DFT results

We ran MACE-MPA-0 (machine-learned potential) on monoclinic Hf8Ni4AsP3 (Cm) and found that its shear modulus (Hill average) is 77.19 GPa, its Young's modulus (Hill average) is 198.3 GPa, its highest zone-centre vibration of the computed cell is 322.7 cm⁻¹, its energy of mixing from Hf2NiP and Hf2NiAs in the P21/m structure is 2.131 meV/atom, its Poisson's ratio (Hill average) is 0.284 and its longitudinal speed of sound in a polycrystal is 4.699 km/s.
When monoclinic IrBiSe (P2_1/c) is calculated with PET-MAD-S 1.6 (machine-learned potential), the shear modulus (Hill average) is 67.41 GPa, the Young's modulus (Hill average) is 170.4 GPa, the Poisson's ratio (Hill average) is 0.264, the longitudinal speed of sound in a polycrystal is 4.192 km/s, the transverse speed of sound in a polycrystal is 2.373 km/s and the elastic Debye temperature is 279.5 K.
When trigonal Ba3SrNb2O9 (P-3m1) is calculated with PBEsol, the shear modulus (Hill average) is 51.88 GPa, the Young's modulus (Hill average) is 131.7 GPa, the elastic constant C11 is 197.3 GPa, the elastic constant C12 is 69.85 GPa, the elastic constant C13 is 64.29 GPa and the elastic constant C33 is 105.7 GPa.
We ran PET-OMAD-S (machine-learned potential) on monoclinic In4AlGaP4Sb2 (Cm) and found that its shear modulus (Hill average) is 28.71 GPa, its Young's modulus (Hill average) is 74.16 GPa, its highest zone-centre vibration of the computed cell is 415.6 cm⁻¹, its energy of mixing from In2AlP2Sb and In2GaP2Sb in the Imm2 structure is 0.223 meV/atom, its Poisson's ratio (Hill average) is 0.292 and its Vickers hardness (empirical estimate) is 4.335 GPa.
When MgPb4Se5 (C2/m) is calculated with SevenNet-l3i5 (machine-learned potential), the shear modulus (Hill average) is 23.00 GPa, the Young's modulus (Hill average) is 59.38 GPa, the Poisson's ratio (Hill average) is 0.291, the longitudinal speed of sound in a polycrystal is 3.256 km/s, the transverse speed of sound in a polycrystal is 1.769 km/s and the elastic Debye temperature is 193.1 K.
When monoclinic FeCo6NiPd (Cm) is calculated with EAM (force field), the shear modulus (Hill average) is 54.26 GPa, the Young's modulus (Hill average) is 146.7 GPa, the highest zone-centre vibration of the computed cell is 289.7 cm⁻¹, the energy of mixing from FeCo6Pd2 and FeCo6Ni2 in the C2/m structure is 3.902 meV/atom, the Poisson's ratio (Hill average) is 0.352 and the longitudinal speed of sound in a polycrystal is 5.115 km/s.
We ran PET-MAD-S 1.6 (machine-learned potential) on Pd5Ag4 (I4/mmm) and found that its shear modulus (Hill average) is 41.51 GPa, its Young's modulus (Hill average) is 112.1 GPa, its elastic constant C11 is 194.4 GPa, its elastic constant C12 is 72.84 GPa, its elastic constant C13 is 108.6 GPa and its elastic constant C33 is 156.3 GPa.
We ran PET-OMAD-S+D3(BJ) (machine-learned potential) on monoclinic TiSn4S5Se5 (Cm) (remark: doubtful: it relaxed to a cell whose proportions differ from the given one's by over 8%) and found that its shear modulus (Hill average) is 24.12 GPa, its Young's modulus (Hill average) is 61.35 GPa and its Poisson's ratio (Hill average) is 0.272.
We ran MACE-MPA-0 (machine-learned potential) on orthorhombic ordered K1.75Na0.25O (Imm2) and found that its shear modulus (Hill average) is 9.47 GPa, its Young's modulus (Hill average) is 24.81 GPa, its highest zone-centre vibration of the computed cell is 298.9 cm⁻¹, its energy of mixing from K2O and Na2O in the P42/mnm structure is 8.081 meV/atom, its Poisson's ratio (Hill average) is 0.309 and its longitudinal speed of sound in a polycrystal is 4.181 km/s.
We ran PET-MAD-S 1.6 (machine-learned potential) on hexagonal ZrIrP (P-62m) and found that its shear modulus (Hill average) is 84.24 GPa, its Young's modulus (Hill average) is 220.9 GPa, its elastic constant C11 is 325.7 GPa, its elastic constant C12 is 141.8 GPa, its elastic constant C13 is 135.5 GPa and its elastic constant C33 is 281.5 GPa.
When orthorhombic Hg2Zn3Se4Te (Imm2) is calculated with PBEsol, the shear modulus (Hill average) is 20.38 GPa, the Young's modulus (Hill average) is 54.54 GPa, the Poisson's ratio (Hill average) is 0.338, the longitudinal speed of sound in a polycrystal is 3.537 km/s, the transverse speed of sound in a polycrystal is 1.750 km/s and the elastic Debye temperature is 197.5 K.
When trigonal BaRhTeO6 (P312) is calculated with MACE-MPA-0 (machine-learned potential), the shear modulus (Hill average) is 35.95 GPa, the Young's modulus (Hill average) is 94.65 GPa, the elastic constant C11 is 172.9 GPa, the elastic constant C12 is 82.57 GPa, the elastic constant C13 is 45.88 GPa and the elastic constant C33 is 111.6 GPa.
When orthorhombic TaW5Mo (Fmm2) is calculated with EAM (force field), the shear modulus (Hill average) is 135.4 GPa, the Young's modulus (Hill average) is 350.9 GPa, the Poisson's ratio (Hill average) is 0.295, the longitudinal speed of sound in a polycrystal is 5.144 km/s, the transverse speed of sound in a polycrystal is 2.772 km/s and the elastic Debye temperature is 364.9 K.
When CoNi3 (P4/mmm) is calculated with MEAM (force field), the shear modulus (Hill average) is 94.45 GPa, the Young's modulus (Hill average) is 244.4 GPa, the elastic constant C11 is 343.8 GPa, the elastic constant C12 is 93.50 GPa, the elastic constant C13 is 157.2 GPa and the elastic constant C33 is 276.5 GPa.
We ran r2SCAN on orthorhombic Rb2Na2Mg3CdBi4 (Fmm2) and found that its shear modulus (Hill average) is 9.95 GPa, its Young's modulus (Hill average) is 25.05 GPa, its energy of mixing from RbNaMg2Bi2 and RbNaCd2Bi2 in the P4mm structure is -3.239 meV/atom, its Poisson's ratio (Hill average) is 0.259, its longitudinal speed of sound in a polycrystal is 2.462 km/s and its transverse speed of sound in a polycrystal is 1.404 km/s.
When HfZr2TiSi4O16 (P-4m2) is calculated with MACE-MPA-0+D3(BJ) (machine-learned potential), the shear modulus (Hill average) is 97.52 GPa, the Young's modulus (Hill average) is 254.0 GPa, the highest zone-centre vibration of the computed cell is 1046 cm⁻¹, the energy of mixing from ZrTiSi2O8 and HfZrSi2O8 in the I-4m2 structure is 2.637 meV/atom, the Poisson's ratio (Hill average) is 0.302 and the longitudinal speed of sound in a polycrystal is 8.302 km/s.
When FePt8 (I4/mmm) is calculated with MEAM (force field), the shear modulus (Hill average) is 69.47 GPa, the Young's modulus (Hill average) is 192.4 GPa, the elastic constant C11 is 382.1 GPa, the elastic constant C12 is 206.8 GPa, the elastic constant C13 is 244.2 GPa and the elastic constant C33 is 341.2 GPa.
We ran PET-OMAD-S (machine-learned potential) on monoclinic Nb5C2 (C2/c) and found that its shear modulus (Hill average) is 47.20 GPa, its Young's modulus (Hill average) is 131.0 GPa, its Poisson's ratio (Hill average) is 0.388, its longitudinal speed of sound in a polycrystal is 5.686 km/s, its transverse speed of sound in a polycrystal is 2.432 km/s and its elastic Debye temperature is 335.4 K.
We ran SevenNet-l3i5 (machine-learned potential) on trigonal Nb3TiC2Ge2 (P3m1) and found that its shear modulus (Hill average) is 72.06 GPa, its Young's modulus (Hill average) is 187.3 GPa, its elastic constant C11 is 253.5 GPa, its elastic constant C12 is 112.4 GPa, its elastic constant C13 is 113.4 GPa and its elastic constant C33 is 217.6 GPa.
We ran PET-OMat-S (machine-learned potential) on tetragonal Co2NiPt7Pd2 (I4mm) and found that its shear modulus (Hill average) is 72.30 GPa, its Young's modulus (Hill average) is 193.3 GPa, its highest zone-centre vibration of the computed cell is 231.6 cm⁻¹, its Poisson's ratio (Hill average) is 0.337, its longitudinal speed of sound in a polycrystal is 4.184 km/s and its transverse speed of sound in a polycrystal is 2.075 km/s.
We ran PET-OMat-S (machine-learned potential) on cubic Mg6Si2N (Fm-3m) and found that its shear modulus (Hill average) is 37.85 GPa, its Young's modulus (Hill average) is 93.92 GPa, its elastic constant C11 is 106.3 GPa, its elastic constant C12 is 37.36 GPa, its elastic constant C44 is 40.28 GPa and its Poisson's ratio (Hill average) is 0.241.
When monoclinic Cd4ZnHgS4Se2 (Cm) is calculated with Stillinger-Weber (force field), the shear modulus (Hill average) is 34.75 GPa, the Young's modulus (Hill average) is 87.96 GPa, the highest zone-centre vibration of the computed cell is 419.4 cm⁻¹, the energy of mixing from Cd2HgS2Se and Cd2ZnS2Se in the Cmc21 structure is 2.659 meV/atom, the Poisson's ratio (Hill average) is 0.266 and the longitudinal speed of sound in a polycrystal is 4.427 km/s.
When chalcopyrite MgSiAs2 (I-42d) is calculated with r2SCAN, the shear modulus (Hill average) is 32.60 GPa, the Young's modulus (Hill average) is 84.03 GPa, the elastic constant C11 is 106.7 GPa, the elastic constant C12 is 46.20 GPa, the elastic constant C13 is 54.62 GPa and the elastic constant C33 is 77.60 GPa.
We ran PET-OMat-S (machine-learned potential) on hexagonal BaHfAs2 (P6_3/mmc) and found that its shear modulus (Hill average) is 36.50 GPa, its Young's modulus (Hill average) is 91.93 GPa, its elastic constant C11 is 97.81 GPa, its elastic constant C12 is 38.99 GPa, its elastic constant C13 is 46.40 GPa and its elastic constant C33 is 117.6 GPa.